Simulation summary

PBEsol predicts that beta-Sn3N4 (0001) (3.4 Å thin film) has a mean distance to the nearest neighbour of 2.012 Å, a distance between the film's outermost nuclei of 3.017 Å and a shortest distance between two atoms of 1.997 Å. HSE06 predicts that Ca4SiI4 (P-43m) has a computed band gap of 1.1 eV.